Simulation summary

With ωB97X-D3(BJ), we obtain for gaseous YCl3(SMe2)⁺ (doublet, cation of: trichloro(dimethyl sulfide)yttrium) a widest Cl–Y–S angle of 79 °.